Computed values

## the gas-phase protolysis SiH(CH3)3 + CH3CH2OH → Si(CH3)3(OCH2CH3) + H2
ωB97X-D3(BJ) results
reaction entropy at 298 K and 1 bar: -40.1 J/(mol K)
zero-point contribution to the reaction enthalpy: -19.0 kJ/mol

## reaction AlCl3(g) + Si2Cl6(g) → Al(SiCl3)Cl2(g) + SiCl4(g)
ωB97X-D3(BJ) results
reaction entropy at 298 K and 1 bar: 9.6 J/(mol K)
zero-point contribution to the reaction enthalpy: -0.1 kJ/mol

## WH(O)Cl3 + H2 → WH2(O)Cl2 + HCl (gas-phase protonolysis)
ωB97X-D3(BJ) results
reaction entropy at 298 K and 1 bar: 28.2 J/(mol K)
zero-point contribution to the reaction enthalpy: 8.4 kJ/mol

## gas-phase oxidative addition of GeH4 to NiCl2 to form NiH(GeH3)Cl2
ωB97X-D3(BJ) results
remark: spin-contaminated; a species has a lower, rearranged form
reaction entropy at 298 K and 1 bar: -114.2 J/(mol K)
zero-point contribution to the reaction enthalpy: -4.2 kJ/mol

## gas-phase ligand exchange Rh(CH2CHCHCH2)Cp + Al(CH3)3 → Rh(CH2CHCHCH2)(CH3) + Al(CH3)2Cp
ωB97X-D3(BJ) results
reaction entropy at 298 K and 1 bar: 24.3 J/(mol K)

## the gas-phase protolysis NbBr5 + H2O2 → Nb(OOH)Br4 + HBr
ωB97X-D3(BJ) results
reaction entropy at 298 K and 1 bar: -16.1 J/(mol K)
zero-point contribution to the reaction enthalpy: -7.4 kJ/mol

## homogeneous gas reaction in which WO2Cl2 and GeH4 swap ligands to yield WH(O)2Cl and GeH3Cl
ωB97X-D3(BJ) results
reaction entropy at 298 K and 1 bar: 23.6 J/(mol K)
zero-point contribution to the reaction enthalpy: 2.0 kJ/mol

## MoCl4 + H2O2 → Mo(OOH)Cl3 + HCl (gas-phase protonolysis)
ωB97X-D3(BJ) results
reaction entropy at 298 K and 1 bar: -6.3 J/(mol K)
zero-point contribution to the reaction enthalpy: -8.4 kJ/mol

## Pt(OH)F5 + H2O → Pt(OH)2F4 + HF (gas-phase protonolysis)
ωB97X-D3(BJ) results
reaction entropy at 298 K and 1 bar: -19.6 J/(mol K)
zero-point contribution to the reaction enthalpy: -0.2 kJ/mol

## gas-phase ligand exchange via proton transfer RhCl(PF3)2 + (CH3)2NNH2 → Rh(CH3N(CH3)NH)(PF3)2 + HCl
ωB97X-D3(BJ) results
reaction entropy at 298 K and 1 bar: -39.9 J/(mol K)
zero-point contribution to the reaction enthalpy: -11.4 kJ/mol

## the gas-phase oxidative addition Pt(CH2CHCH2)2 + N2H4 → Pt(CH2CHCH2)2(NH2)2
ωB97X-D3(BJ) results
remark: a species has a lower, rearranged form
reaction entropy at 298 K and 1 bar: -169.9 J/(mol K)
zero-point contribution to the reaction enthalpy: 2.2 kJ/mol

## the gas-phase ligand exchange ScBr3 + GeH4 → ScHBr2 + GeH3Br
ωB97X-D3(BJ) results
reaction entropy at 298 K and 1 bar: 29.9 J/(mol K)
zero-point contribution to the reaction enthalpy: -3.8 kJ/mol